SiO2/Si(110) structure after nitridation, Si atom (bonded to 3 Si at 2.34 to 2.37 Å; 0.0 Å from the defect's centre; 0.4 Å into the Si from the interface) at a Si dangling bond (backed by three Si, a centre of the Pb family) (charge -1; 0.4 Å into the Si from the interface) in a stack by r2SCAN ΔSCF on HSE06 geometries (remark: atoms' shifts narrowly missed their lab check; one small model of the interface; the frozen core made Si's shifts 12% too large in test molecules) → Si 2p BE shift (zero at the mean line inside defect-free Si) -1.55 eV
α-quartz silica (P3221, no. 154), interstitial hydrogen atom complexed with an interstitial hydrogen atom, charge 0, atom: Si with 4 O at 1.61 to 1.62 Å, 2.5 Å from the defect by PBEsol ΔSCF on r2SCAN geometries (remark: such values missed their lab check; the frozen core may make Si's shifts 10 to 20% too large) → Si 2p core-level shift (CLS) referenced to the ideal bulk crystal 0.05 eV